Computed values

[rev-vdW-DF2] the reaction CH3CHCH* → CH3CCH* + H* on Al-terminated Al3Ta(110): C-H bond length in the transition state (breaking bond) = 1.60 Å, modulus of the imaginary harmonic frequency of the transition structure on a rigid slab = 748 cm-1, net adsorbate charge at the transition state from Bader analysis = -2.00 e, ZPE correction to the forward barrier = -0.17 eV
[rev-vdW-DF2] formation of CH3C(O)CC(CH3)O* and H* from acac* on the Mo(110) slab, acac: acetylacetonate: C-H bond length in the transition state (breaking bond) = 1.56 Å, modulus of the imaginary harmonic frequency of the transition structure on a rigid slab = 1006 cm-1, net adsorbate charge at the transition state from Bader analysis = -2.00 e, ZPE correction to the forward barrier = -0.16 eV
[rev-vdW-DF2] reaction Ti(CH3CH(CH2)CH3)(N(CH3)2)2Cl* → Ti(CH3C(CH2)CH3)(N(CH3)2)2Cl* + H* on Al-terminated γ-TiAl(110) (remark: further bonds break past the saddle): C-H bond length in the transition state (breaking bond) = 1.84 Å, modulus of the imaginary harmonic frequency of the transition structure on a rigid slab = 762 cm-1, net adsorbate charge at the transition state from Bader analysis = -2.30 e, ZPE correction to the forward barrier = -0.23 eV
[rev-vdW-DF2] surface reaction Ni(CH2CHCH2)2_ads → Ni(CH2CHCH2)(CH2CHCH)_ads + H_ads on NiSi(111), Ni/Si termination: C-H bond length in the transition state (breaking bond) = 1.66 Å, modulus of the imaginary harmonic frequency of the transition structure on a rigid slab = 795 cm-1, net adsorbate charge at the transition state from Bader analysis = -1.56 e, ZPE correction to the forward barrier = -0.20 eV
[rev-vdW-DF2] reaction Ni(CH2CHCH2)(Cp)* → Ni(cyclo[CCHCHCHCH])(CH2CHCH2)* + H* on Si-terminated NiSi2(111) precovered with 5.2 I per nm², 1.15 nm² cell (remark: the surface itself rearranges; DFT didn't follow the whole path): C-H bond length in the transition state (breaking bond) = 1.63 Å, modulus of the imaginary harmonic frequency of the transition structure on a rigid slab = 1163 cm-1, net adsorbate charge at the transition state from Bader analysis = -1.54 e, ZPE correction to the forward barrier = -0.22 eV
[rev-vdW-DF2] CH3CNHCH2(ads) → CH3CNHCH(ads) + H(ads) on the Rh(111) surface: C-H bond length in the transition state (breaking bond) = 1.51 Å, modulus of the imaginary harmonic frequency of the transition structure on a rigid slab = 765 cm-1, net adsorbate charge at the transition state from Bader analysis = -0.02 e, ZPE correction to the forward barrier = -0.13 eV
[rev-vdW-DF2] C2H5(ads) → CH3CH(ads) + H(ads) on the Cu(111) surface: C-H bond length in the transition state (breaking bond) = 1.83 Å, modulus of the imaginary harmonic frequency of the transition structure on a rigid slab = 798 cm-1, net adsorbate charge at the transition state from Bader analysis = -0.41 e, ZPE correction to the forward barrier = -0.17 eV
[rev-vdW-DF2] the reaction Ni(iPr-amd)2* → Ni(CH3CH(CH2)NC(CH3)NCH(CH3)CH3)(iPr-amd)* + H* on Al/Ni-terminated NiAl(110) precovered with 0.6 iPr-amd per nm², 1.64 nm² cell, iPr-amd: N,N'-diisopropylacetamidinate: C-H bond length in the transition state (breaking bond) = 1.55 Å, modulus of the imaginary harmonic frequency of the transition structure on a rigid slab = 1008 cm-1, net adsorbate charge at the transition state from Bader analysis = -1.52 e
[rev-vdW-DF2] elementary step CH2NH* + * → CHNH* + H* on Mo5Si3(110) with Si termination: C-H bond length in the transition state (breaking bond) = 1.67 Å, modulus of the imaginary harmonic frequency of the transition structure on a rigid slab = 592 cm-1, net adsorbate charge at the transition state from Bader analysis = -1.11 e, ZPE correction to the forward barrier = -0.15 eV
[rev-vdW-DF2] Ru(CH2CHCH2)(ads) → Ru(CH2CCH2)(ads) + H(ads) on the Ru(0001) surface: C-H bond length in the transition state (breaking bond) = 1.57 Å, modulus of the imaginary harmonic frequency of the transition structure on a rigid slab = 823 cm-1, net adsorbate charge at the transition state from Bader analysis = -0.48 e, ZPE correction to the forward barrier = -0.23 eV
[rev-vdW-DF2] CH2CCCHCHC(ads) → CHCCCHCHC(ads) + H(ads) on the Ir(211) surface: C-H bond length in the transition state (breaking bond) = 1.46 Å, modulus of the imaginary harmonic frequency of the transition structure on a rigid slab = 765 cm-1, net adsorbate charge at the transition state from Bader analysis = -0.76 e, ZPE correction to the forward barrier = -0.14 eV
[rev-vdW-DF2] CH3NHCHC(ads) → CH2NHCHC(ads) + H(ads) on the Ni(111) surface: C-H bond length in the transition state (breaking bond) = 1.58 Å, modulus of the imaginary harmonic frequency of the transition structure on a rigid slab = 929 cm-1, net adsorbate charge at the transition state from Bader analysis = -0.39 e, ZPE correction to the forward barrier = -0.19 eV